Computed values

Q: What does AM05 give for TaMo2N3 (P-31m)?
A: The density of states within about 0.4 eV of the Fermi energy is 0.421 states/eV per atom.

Task: estimate the HSE06 result for the (001) surface of AgSbS2 (P2/c) (16.2 Å film).
Answer: γ$_{surf}$ 0.12 J/m^2

Q: What does LDA give for a Li$_{Mg}$ center (site 1 of 3) in Mg$_3$Zr$_2$Ga$_3$ (Pmmm) (1/12 substitution) (remark: doubtful: it includes the strain energy of another functional's geometry)?
A: The energy of substitution is -0.07 eV.

Q: What does r²SCAN+rVV10 give for a Nb$_{V}$ center (15-fold site) in hexagonal pentavanadium trisilicide (1/20 substitution) (remark: doubtful: it includes the strain energy of another functional's geometry)?
A: The energy of substitution is -0.27 eV.

Q: What does PBEsol give for a Sb$_{Hg}$ center (site 1 of 2) in MgHg$_2$Zn$_2$Te$_5$ (R3m) (1/8 substitution)?
A: The energy of substitution is 1.72 eV.

Task: estimate the PET-OMat-S (machine-learned potential) result for a Rb$_{Ba}$ center in Ba$_2$MgPd$_4$In$_3$ (C222) (1/6 substitution).
Answer: energy of substitution 1.46 eV

Task: estimate the AM05 result for a (010)-cut slab of La$_2$AgSi (~9 Å thick, indexed on the ordered crystal's axes, outermost Ag replaced by Au).
Answer: computed E$_g$ 0.00 eV

Q: What does optB88-vdW give for Ir2W2PO9 (Pm) (middle pair) (remark: doubtful: it includes the strain energy of another functional's geometry)?
A: The pair interaction energy (negative = attractive) is -0.724 eV.

Task: estimate the TM result for a (110)-oriented SnSeTe surface (C2/m) (15.1 Å slab).
Answer: work function Φ 4.68 eV

Task: estimate the PBEsol result for LiLa$_2$TaO$_6$ (R$\bar{3}$).
Answer: lowest optical phonon frequency at Γ (imaginary shown as negative) -65.27 cm⁻¹, ⟨ε$_∞$⟩ 4.978, n$_∞$ (orientational average) 2.231 and Δn (n$_e$ − n$_o$) -0.091

Q: What does r2SCAN give for In substituting for Ga in HfPtGa (P-62c) (1 in 12)?
A: The energy of substitution is 0.60 eV.

Task: estimate the LDA result for an In$_{i}^{0}$ center in InGa$_2$B$_2$As$_5$ (Cm) (30-atom cell, μ$_i$ = μ$_i$(pure element)) (remark: doubtful: it includes the strain energy of another functional's geometry).
Answer: formation energy 1.04 eV

Q: What does HSE06+D3(BJ) give for a 2D sheet of Ti$_2$TeSe$_6$ (C2/m) (1-layer-thick film)?
A: The computed E$_g$ is 0.79 eV.

Task: estimate the r²SCAN+D3(BJ) result for BiNO$_4$ (Aem2).
Answer: CBM effective mass 0.89 m₀

Task: estimate the HSE06 result for a (010)-oriented SrCF surface (C2/m) (6.1 Å slab).
Answer: computed E$_g$ 4.32 eV

Q: What does HISS give for Bi substituting for Al (site 3 of 3) in WAl5 (P6322) (1 in 30)?
A: The density of states within about 0.4 eV of the Fermi energy is 0.178 states/eV per atom.